Calculated properties

When SrMgS2O8 (R-3) is calculated with MACE-MPA-0 (machine-learned potential), the bulk modulus is 52 GPa.

We ran PBEsol on La2AgSi (Fm-3m) and found that its bulk modulus is 64 GPa.

When TaMoNiAl (F-43m) is calculated with EAM (force field), the bulk modulus is 119 GPa.

When Mg2YAs2 (P-3m1) is calculated with PBEsol, the bulk modulus is 69 GPa.

We ran HSE06 on CaFeMnP2 (I-4m2) and found that its bulk modulus is 91 GPa.

We ran HSE06 on ZrInAl2 (I-4m2) and found that its bulk modulus is 101 GPa.

When HfTiGa2Sb2 (Imma) is calculated with PET-OMat-S (machine-learned potential), the bulk modulus is 82 GPa.

We ran PBEsol on MgZn2CdS2Se2 (Pm) and found that its bulk modulus is 62 GPa.

We ran EAM (force field) on WPd2Ag (P4/mmm) and found that its bulk modulus is 127 GPa.

We ran MACE-MPA-0 (machine-learned potential) on Zn4HgSTe4 (R3m) and found that its bulk modulus is 44 GPa.

We ran PET-OMAD-S (machine-learned potential) on Ca3PtAl3Sn2 (P-62m) and found that its bulk modulus is 63 GPa.

When ScNbO4 (P21/c) is calculated with PBEsol, the bulk modulus is 200 GPa.

We ran PET-MAD-S 1.6 (machine-learned potential) on La2CN2O2 (P-3m1) and found that its bulk modulus is 99 GPa.

When TiTaMo2 (Pmmm) is calculated with EAM (force field), the bulk modulus is 202 GPa.

When Ni6Cu2C (Fm-3m) is calculated with HSE06, the bulk modulus is 196 GPa.

When BaSr5Ga6 (Cm) is calculated with PBEsol, the bulk modulus is 25 GPa.

When Al2AsSbO8 (Cmmm) is calculated with MACE-MPA-0 (machine-learned potential), the bulk modulus is 196 GPa.

When WTaRh6 (P-6m2) is calculated with PBEsol, the bulk modulus is 308 GPa.

We ran PBEsol on NaGaGeSeS3 (P1) and found that its bulk modulus is 24 GPa.

When Pt10SiGe (P-1) is calculated with PBEsol (remark: doubtful: it relaxed to a cell whose proportions differ from the given one's by over 8%), the bulk modulus is 239 GPa.

When ZrPtS2Se2 (P-3m1) is calculated with rVV10, the bulk modulus is 41 GPa.

When Y4SiSeS2 (P2/m) is calculated with PBEsol, the bulk modulus is 87 GPa.

When ScTiRuFe (F-43m) is calculated with PBEsol, the bulk modulus is 176 GPa.

When Nb2Mo3N5 (P-6m2) is calculated with PBEsol, the bulk modulus is 361 GPa.